DFT results

With r2SCAN, we obtain for C on Si's site with added F near the interface of nitrided SiO2 on the polar faces of 4H-SiC (3.2 Å into the 4H-SiC from interface 1, the Si face, (0001), of 4H-SiC against nitrided SiO2) (remark: one site in one model; the passivant doesn't stay bonded at the defect; not checked against measurements) a fluorine binding energy (> 0 if bound) relative to the interstitial 7.3 Å within 4H-SiC, E_F at the VBM of 4H-SiC of 2.14 eV.